First-principles data

PET-OMAD-S (machine-learned potential) run on CaCu2Al in P63/mmc finished: bulk modulus K = 53 GPa